Calculated properties

A neutral N atom on Sb's site in clean AlSb (110) (A = 1.61 nm² per surface cell) was studied in rev-vdW-DF2//r²SCAN+rVV10 (remark: r2SCAN+rVV10 missed its lab check), where its segregation energy from the sixth atomic layer to the top atomic layer (negative if favourable) equals -0.74 eV, its segregation energy from the sixth atomic layer to the second atomic layer (negative if favourable) equals -0.56 eV, its segregation energy from the sixth atomic layer to the third atomic layer (negative if favourable) equals 0.04 eV and its segregation energy from the sixth atomic layer to the fourth atomic layer (negative if favourable) equals -0.09 eV.
A surface Zr atom (bonded to 6 O, and to Cl of the adsorbate; 1.6 Å below the adsorbate-free surface's top heavy atom) beside the adsorbed product of the step O-H* + O-HfCl3* → (O)2HfCl2* + HCl (earlier: HfCl4 binds at O-H and loses Cl as HCl) on ZrO2(-111) (monoclinic, hydroxylated, bridging OH at 4.5 nm⁻²) (coverage = 0.75/nm2) was studied in r²SCAN ΔSCF on r²SCAN+rVV10 geometries (remark: its lab check passed, but had no case like this; the product may have lower forms; less sure for a transition metal in a compound), where its core-level Zr 3d5/2 binding-energy shift (relative to the substrate's own line) equals -0.27 eV, its initial-state part of the Zr 3d5/2 shift (relative to the substrate's own line) equals -0.35 eV and its final-state (screening) part of the Zr 3d5/2 shift (relative to the substrate's own line) equals 0.08 eV.
Within ωB97X-D3(BJ), the complex of Mo(C2H5)2Cl2 with Zn(C2H5)Cl formed when Mo(C2H5)Cl3 and Zn(C2H5)2 exchange ligands in the gas phase (triplet state) is found to have a Cl-Zn Mayer bond order (additional bond between the two reactants) of 0.48, a total Hirshfeld charge on the first reactant's atoms of -0.22 e and a net spin population on the first reactant's atoms of 1.95.
Within r²SCAN+rVV10//rev-vdW-DF2, the reaction SiH2CH3* → SiHCH3* + H* on Si-terminated ZrSi2(021) (axes c < a < b) (remark: the same calculation in rev-vdW-DF2 missed its lab check) is found to have an activation barrier from the adsorbed reactant of 0.48 eV.
The band of the umbrella of CH3 bonded to N (2 modes per cell) at the reacting site after the step N-Hf(NH2)(NMe2)2* + NH3 → N-Hf(NH2)2(NMe2)* + HNMe2 (earlier: Hf(NMe2)4 binds at N-H and loses NMe2 as HNMe2, then NH3 replaces the grafted group's NMe2 with NH2, releasing HNMe2) on (0001)-oriented β-Si3N4 with 6.0 NH2 and 6.0 NH surface species per nm² (in-plane cell area of 1.5 nm²) was studied in r²SCAN+rVV10 (remark: not checked against measurements; the product may have lower forms), where its infrared intensity (per cell, field normal to the surface) equals 0.3 km/mol.
Within r2SCAN meta-GGA, a nearest-neighbor S_P–Be_In pair in ZB InP (charge 0, C3v symmetry, local vibrational mode: the 2nd highest of 6) (remark: may lie within the host's longitudinal optical band) is found to have a share of the mode's kinetic energy (on the defect's Be) of 0.33, a share of the mode's kinetic energy (on a P 2.25 Å from the defect's Be, the highest in share of 3 such) of 0.16, a share of the mode's kinetic energy (on a P 2.25 Å from the defect's Be, the 2nd highest in share of 3 such) of 0.16, a share of the mode's kinetic energy (on a P 2.25 Å from the defect's Be, the 3rd highest in share of 3 such) of 0.15, a share of the mode's kinetic energy (on an S 2.41 Å from the defect's Be) of 0.02 and an angle of the motion from a ⟨111⟩ direction (for the defect's Be) of 0 degrees.
Within RPBE//rev-vdW-DF2, H transfer from adsorbed Mo(N(CH3)2)4 to the surface to form Mo(CH3NCH2)(N(CH3)2)3* + H* on Mo(321) already covered with 5.4 Si atoms/nm² (in-plane cell area 1.67 nm²) (remark: the clean surface was searched harder than the layer; it binds differently on the clean surface) is found to have an energy of the transition state less that on the clean surface, both relative to the gas of 1.36 eV.
Within optB88-vdW//rev-vdW-DF2, the reaction Co(iPr-amd)2(g) → Co(s) + 2 CH3CN(g) + 5 C2H4(g) + 2 HCN(g) + 3 H2(g) (iPr-amd: N,N'-diisopropylacetamidinate) (remark: this method missed its lab check, putting depositions too far uphill) is found to have an electronic reaction energy of 9.48 eV, a reaction free energy with each gas at 1 bar (200 °C) of -0.12 eV, a reaction free energy with each gas at 1 bar (300 °C) of -1.82 eV and a reaction free energy with each gas at 1 bar (400 °C) of -3.52 eV.
Within binary-encounter-Bethe (BEB) theory on G0W0 levels//ωB97X-D3(BJ), gaseous BMe2(hfac) (name: (hexafluoroacetylacetonato)dimethylborane) (remark: not checked against measurements) is found to have an electron energy at the peak of the ionization cross section of 96 eV.
O at an interstitial site in amorphous In-Ga-Zn oxide (In:Ga:Zn = 2:1:1 at. ratio) (at the position where it settles into a peroxide moiety at charge 0, one O threefold coordinated by In at 2.25, 2.27 and 2.28 Å, the other twofold at 2.15 and 2.59 Å) was studied in HSE06 hybrid DFT (remark: a learned potential made the glass; not checked against measurements, and a related check on crystals missed; a single hole may be bound too weakly; one site in one model; a lower form of another sort isn't counted), where its effective correlation energy U equals -0.56 eV.
The recoil ejection of CuH from the surface of copper (111) (clean starting surface, added hydrogen coverage 18.2 nm⁻²) (CuH kicked as a unit along the outward surface normal, shared ligands included, bound by 9 Cu-Cu, 2 Cu-H and 2 H-Cu bonds, Cu 0.85 Å below the topmost atom, 0.66 nm² supercell, T = 0 K) was studied in r2SCAN meta-GGA, where its mean length of its Cu-Cu bonds to the surface (before the kick) equals 2.54 Å, its mean length of its Cu-H bonds to the surface (before the kick) equals 1.69 Å, its mean length of its H-Cu bonds to the surface (before the kick) equals 1.69 Å, its Cu-H bond length within the group (before the kick) equals 1.69 Å, its total Bader charge of the group (before the kick) equals 0.02 e and its Bader charge of the kicked Cu (before the kick) equals 0.25 e.
Within rev-vdW-DF2//r²SCAN+rVV10, the etch step (*O)3Si(CH3) + HF(g) + HF(g) → (*O)3SiF + CH4(g) + HF(g) (HF replacing CH3, with a second HF as the proton's relay) on α-cristobalite SiO2(101) with 4.9 Si-CH3 per nm² (1.63 nm² cell) (remark: not checked against measurements) is found to have a co-adsorption energy of both molecules before reaction (negative if bound) of -0.90 eV, a reaction energy (from the separated reactants to the separated products) of -1.52 eV, a reaction energy (from the separated reactants to the adsorbed products, before desorption) of -1.89 eV and a desorption energy of both gaseous products of 0.38 eV.